Simulation summary

Task: estimate the DFT-LDA result for Va_Te (q = 0) (site 1 of 2) in ScSb3Se4Te2 (P1) (30-atom cell).
Answer: calculated largest gap near E_F 0.475 eV and calculated electronic gap between occupied and empty levels 0.475 eV

Task: estimate the HSE06 hybrid DFT result for CdZn4Se3Te2 (C2).
Answer: atomic volume 26.5 Å3/atom